{"compound": "one arsenic atom incorporated on the titanium sublattice of Al3Ti at 1.3 Å below the aluminum-terminated (110) face", "system": "arsenic relaxes away from the ideal site", "method": "rev-vdW-DF2", "As z-coordinate relative to the top atoms of the clean slab (positive towards vacuum) [Å]": 0.31, "As displacement from the ideal lattice site [Å]": 1.56, "shortest As–Al distance [Å]": 2.72, "As Bader charge [e]": -1.20, "max. host atom displacement [Å]": 0.24}
{"compound": "erbium- and tantalum-doped TiO2 anatase (1 Er and 1 Ta in place of titanium in 8 formula units)", "system": "most stable arrangement identified, cell fully relaxed at 0 GPa", "method": "r²SCAN+rVV10", "remark": "this method missed its lab check; these methods wrongly put other TiO2 phases below rutile", "ΔE vs. rutile [meV per formula unit]": -2.9}
{"compound": "Al(CH3CH(CH2)CH3)2(Cp)* → Al(CH3CH(CH2)CH3)2* + (Cp)* on the Al/Co-terminated CoAl(110) surface", "method": "r²SCAN+rVV10//rev-vdW-DF2", "remark": "the same calculation in rev-vdW-DF2 missed its lab check; the energy of spin polarization is rev-vdW-DF2's; the barrier may be too low, as DFT didn't follow the whole path; the slab's lower magnetic state isn't used", "activation energy from the adsorbed reactant [eV]": 0.76, "Ea,app (from the gas-phase reactant) [eV]": -2.76}
{"compound": "4H-carborundum", "space_group": "P63mc", "system": "F–F complex (F_i–F_i), 4H polytype, charge -1, spin 1/2, about Cs symmetry, nucleus: Si with 4 C at 1.89 Å, 3.04 Å from the atom with the most spin", "method": "DD-PBE0 on HSE06 geometries", "remark": "this charge is never the stable one; the isotropic part lacks core polarization", "²⁹Si isotropic hyperfine coupling constant [MHz]": -14.4, "²⁹Si anisotropic hyperfine parameter b (with A∥ = a + 2b) [MHz]": -0.78}
{"compound": "native-oxide model for ruthenium consisting of a disordered RuO2 layer on Ru(0001) with 3.8 OH per square nanometre", "system": "reaction pyridine → C5H5N* (in which its C bonds to the surface's O), 1.57 nm² supercell", "method": "rev-vdW-DF2//r²SCAN+rVV10", "remark": "r2SCAN+rVV10 missed its lab check on barriers; a higher saddle may lie on the way; its electronic state is in doubt; one patch of a glass that a learned potential made", "ETS relative to the separated reactants [eV]": 0.56}
{"compound": "amorphous Al2O3 with 7.2 OH per nm²", "system": "reaction O-H* + Hf(NO3)4 → O-Hf(NO3)3* + HNO3, 1.11 nm² cell, gas at 10 Pa", "method": "transition-state theory on r²SCAN+rVV10", "remark": "not checked against measurements; one patch of a glass that a learned potential made; other bonds change too; the slab has a lower form", "Arrhenius activation energy of the gaseous product's desorption step, 250 °C [eV]": 0.57, "log₁₀ of the Arrhenius prefactor for desorption of the gaseous reaction product, in s⁻¹, at 250 °C": 16.6, "log10 k in s⁻¹ for the product desorption step at 250 °C": 11.1}
{"compound": "a single Ru adatom at an A step (with a square microfacet) of Pt(111)", "method": "RPBE", "remark": "the same calculation in r2SCAN+rVV10 missed its lab check on barriers; the adatom is metastable, as it's lower once it enters or rearranges the surface", "upper-terrace diffusion barrier (hopping) [eV]": 0.187, "barrier to adatom hopping along the ascending step edge, on the lower terrace side [eV]": 0.852, "step-descent barrier by hopping, from the upper step edge [eV]": 0.498, "excess energy of the hop-down transition state over the terrace-hop transition state [eV]": 0.104, "activation energy for step descent via the exchange mechanism, starting at the upper edge [eV]": 0.152, "EES (exchange), descent saddle relative to terrace saddle [eV]": -0.242}
{"compound": "gas-phase dissociative ionization e⁻ + B(CH2SiMe3)Cl2 → BCl2 + CH2SiMe3⁺ (rearranged) + 2 e⁻", "method": "PBE0-D3(BJ)//ωB97X-D3(BJ)", "remark": "not checked against measurements", "thermochemical threshold Eth(0 K) [eV]": 10.93}
{"compound": "solid C4H11ClGe (SMILES [CH3][Ge]([CH3])([CH3])[CH2]Cl)", "system": "molecular crystal, space group Pna21, 4 formula units per primitive cell, hypothetical packing copied from the Si analogue", "method": "rev-vdW-DF2", "mass density [g/cm3]": 1.517, "shortest unit-cell edge [Å]": 6.313, "middle lattice constant [Å]": 8.404, "lattice constant along the longest cell axis [Å]": 13.803, "lowest non-acoustic phonon frequency at the Gamma point [cm^-1]": 24}
{"compound": "clean (100) surface of germanium with p(2×2) ordering of buckled dimers", "system": "I atom (in H2ISi; bonded to Si, and to Ge of the surface) of reacted SiH2I2 (split into H2ISi (on Ge) and I (on Ge)), at a coverage of 0.78/nm²", "method": "r²SCAN+rVV10", "remark": "other products may be lower", "I–Si bond length [Å]": 2.55, "length of the I-Ge bond to the substrate [Å]": 2.91, "height z (z = 0 at the top heavy atom of the adsorbate-free surface) [Å]": 1.9}
{"compound": "gas-phase reaction Al(N(CH3)2)2(CH3) → AlH(N(CH3)2)(CH3) + CH3NCH2", "method": "CCSD(T)//PBE0-D3(BJ)", "remark": "the same calculation in ωB97M-V missed its lab check on main-group barriers", "Eyring activation enthalpy at 298 K (single step) [kJ/mol]": 179.1}
{"compound": "tetragonal (P42/nmc) Hf0.5Zr0.5O2 with La on 6.25% of the cation sites, Al on 6.25% of the cation sites and compensating vacancies on 3.12% of the O sites", "system": "stress-free, one quasi-random Hf14Zr14La2Al2O62 cell", "method": "r²SCAN+rVV10", "remark": "not checked against measurements; the tetragonal cell is distorted, and is tetragonal only on average", "smallest of the three pseudocubic lattice parameters [Å]": 5.111, "median of the three pseudocubic lattice parameters [Å]": 5.122, "largest pseudocubic lattice parameter [Å]": 5.153}
{"compound": "InGaZnO4 quenched into the amorphous state at 3 K ps⁻¹", "system": "O atom (bonded to 2 In, 1 Ga and 1 Zn; to 2 In and 2 Zn without the defect; 3.36 Å from the defect) at an O vacancy holding two H (charge +2; as one H on metal and a hydroxyl; the missing O was bonded to 1 In, 1 Ga and 2 Zn; nearest metals Ga at 1.9 Å, Zn at 2.1 Å, Zn at 2.5 Å, In at 2.6 Å and Ga at 3.5 Å)", "method": "LAK on r²SCAN geometries", "remark": "such values missed their lab check; a learned potential made the glass; includes a lasting rearrangement of the glass", "¹⁷O QCC (C_Q) [MHz]": -1.98}
{"compound": "2H-WS2", "space_group": "P63/mmc", "system": "interstitial H, 2H polytype, at the measured lattice, charge 0, Cs symmetry, local vibrational mode: the highest of 4, mainly a stretch of S-H", "method": "r2SCAN", "proportion of the vibrational mode's kinetic energy localised on the hydrogen of the defect": 0.98, "fraction of the mode's kinetic energy on one S atom 1.43 Å from the defect H atom": 0.02, "polar angle θ of the displacement relative to c (defect H) [degrees]": 45}
{"compound": "t-ZrO2:Ca (P42/nmc) with 6.25% Ca on the cation sublattice and 3.12% charge-compensating V_O on the O sublattice", "system": "unstressed, disorder represented by a single Zr30Ca2O62 quasirandom cell", "method": "r²SCAN+rVV10", "average Bader charge per Ca atom [e]": 1.60, "average Bader charge per Zr atom [e]": 2.69, "average Bader charge per O atom [e]": -1.35}
{"compound": "ferroelectric orthorhombic hafnium dioxide", "system": "N substituting for O, charge +2, spin 1/2, on the O site with 3 Hf at a mean 2.10 Å, about C1 symmetry, nucleus: Hf with 7 O at 2.08 to 2.28 Å, 3.08 Å from the atom with the most spin", "method": "DD-PBE0 on HSE06 geometries", "remark": "the electron may be partly the host's own; the isotropic part lacks core polarization", "¹⁷⁷Hf isotropic hyperfine parameter a_iso [MHz]": 22.0, "b(¹⁷⁷Hf) in A∥ = a + 2b [MHz]": 2.49}
{"compound": "an extra Pb atom in amorphous InGaZnO4", "system": "charge +2, mean over cells' lowest sites", "method": "r2SCAN", "remark": "a learned potential made the glass", "Bader charge on the Pb atom [e]": 1.43, "total magnetic moment [μ_B]": 0}
{"compound": "bare RuAl(110)", "system": "surface Ru atom (bonded to 6 Al and 4 Ru, and to O of the adsorbate; 0.1 Å above the adsorbate-free surface's top heavy atom) beside intact adsorbed H2O, coverage 1.00 per nm²", "method": "r²SCAN+rVV10", "distance from Ru to its nearest bonded Al neighbour [Å]": 2.58, "maximum bond distance r_max(Ru–Al) [Å]": 2.63, "smallest bond length d(Ru–Ru) [Å]": 3.01, "largest bond length d(Ru–Ru) [Å]": 3.04, "d(Ru–O_ads) [Å]": 2.30}
{"compound": "CH on Se's site in free-standing monolayer 2H-WSe2", "method": "rev-vdW-DF2", "remark": "depends on the cell's size; a lower bound, as the guest's own compounds aren't counted; not checked against measurements", "formation energy in the neutral charge state in the W-rich limit, with C referenced to graphite and H to gas-phase H2 [eV]": 1.19, "formation energy in the neutral charge state in the Se-rich limit, with C referenced to graphite and H to gas-phase H2 [eV]": 1.93}
{"compound": "amorphous InGaZnO_x (In/Ga/Zn molar ratio 1/3/6)", "system": "Zn atom (neighbours O at 1.90, 1.94, 2.02 and 2.04 Å; nearest metal Ga at 2.88 Å; 4.12 Å from the defect) at interstitial H (charge 0; as H on metal; nearest metals Zn at 1.7 Å, In at 2.3 Å, Zn at 2.5 Å, Ga at 2.6 Å and Ga at 3.2 Å)", "method": "LAK on r²SCAN geometries", "remark": "a learned potential made the glass; the structure isn't a minimum in HSE06; this form is never the stable one in HSE06", "s-orbital spin population in the atom's PAW sphere [electrons]": 0.000, "on-site p spin magnetisation within the PAW radius [electrons]": 0.006, "on-site d spin population (PAW sphere) [electrons]": 0.017}
{"compound": "gas-phase dissociative electron attachment e⁻ + SiCl3(dmp) → SiCl2(dmp) + Cl⁻", "system": "dmp: 3-dimethylaminopropyl", "method": "B2GP-PLYP-D3(BJ)//ωB97X-D3(BJ)", "remark": "not checked against measurements", "thermochemical threshold Eth(0 K) [eV]": 0.94}
{"compound": "OH-terminated α-cristobalite SiO2(101) bearing 4.9 single Si–OH groups per square nanometer", "system": "Hf atom (in BCl3HHfO2; bonded to 2 O and 3 Cl, and to O of the surface) of the adsorbed product of the step B-O-H* + HfCl4 → B-O-HfCl3* + HCl (earlier: BCl3 binds at O-H and loses Cl as HCl, then H2O replaces the grafted group's Cl with OH, releasing HCl (twice)), at a coverage of 0.61/nm²", "method": "r²SCAN+rVV10", "remark": "the product may have lower forms", "distance from Hf to its nearest bonded O neighbour [Å]": 2.05, "maximum bond distance r_max(Hf–O) [Å]": 2.33, "distance from Hf to its nearest bonded Cl neighbour [Å]": 2.32, "maximum bond distance r_max(Hf–Cl) [Å]": 2.40, "length of the Hf-O bond to the substrate [Å]": 2.35, "height z (z = 0 at the top heavy atom of the adsorbate-free surface) [Å]": 2.2}
{"compound": "peroxide defect (q = +2) formed by hole self-trapping in amorphous In-Ga oxide with In:Ga = 1:5", "system": "on atoms at most a few Å from an O site at the VB maximum, starting Ga–O bond distances 1.84/1.89/1.95 Å", "method": "HSE06 (relaxed in HSE06)", "remark": "a learned potential made the glass; not checked against measurements, and a related check on crystals missed; one site in one model", "effective correlation energy U [eV]": -0.79}
{"compound": "amorphous Si3N4 with 4.3 NH2 and 4.3 NH per nm²", "system": "reaction N-H* + Hf(NMe2)4 → N-Hf(NMe2)3* + HNMe2 (first ligand exchange), 1.16 nm² surface cell", "method": "RPBE//r²SCAN+rVV10", "remark": "r2SCAN+rVV10 missed its lab check on barriers; its edge-sharing tetrahedra may be unusually reactive; one patch of a glass that a learned potential made", "ETS relative to separated reactants [eV]": 1.43, "reverse activation energy from the adsorbed products [eV]": 0.41, "overall energy barrier including desorption (largest rise from any state to a later one) [eV]": 1.43}